| crystal | case | method | remark | I$_{IR}$ per cell (E ⊥ surface) [km/mol] |
|---|---|---|---|---|
| SiO$_{2}$ (amorphous, surface OH: 4.1 nm⁻²) | band of the umbrella of CH3 bonded to Si (3 modes per cell) at the reacting site after the step O-H* + SiMe3Cl → O-SiMe3* + HCl, 1.5 nm² supercell | PBEsol | not checked against measurements; one small patch, and a learned potential made the glass; the product may have lower forms | 48 |
| Si(001)-(2×1):H surface | band of the Si-H stretch of SiH bonded to three Si (one mode per cell) at the reacting site before the step BH3(g) + H* → BH2* + H2(g) (at a surface Ge atom next to Si), 2.4 nm² supercell | r2SCAN+rVV10 | not checked against measurements; this method's intensities are noisy on Si and Ge, and weak ones by twofold or more | 17 |